Computed values

HSE06 predicts that Hf vacancy in amorphous HfO2 (mean over sites) (remark: this method missed its lab check; a learned potential made the glass) has a vertical trap level above the valence band edge for q = -3 → -4 of 3.67 eV and an E_CBM − ε_vert(-3→-4) of 1.94 eV.